Simulation summary

With PBEsol, we obtain for a sheet of Ti2Te3S (on the lattice of Mo2Te3S) a DOS within ~0.2 eV of E_F of 0.851 states/eV per atom.
With rev-vdW-DF2, we obtain for ordered HgCl0.5I0.5 (I4mm) (+2% uniaxial strain along [110]) a lowest ω_opt(Γ) (< 0 if imaginary) of 30.51 1/cm.
With r2SCAN, we obtain for LaIr5 (P6/mmm) a calculated band-gap energy of 0.0 eV. Measurements on it find a band gap of 0 eV (D2d, a metal, no gap).
With r2SCAN, we obtain for Ag4MnNi3O8 (R-3m) a net magnetization of 0.4 Bohr magnetons per atom.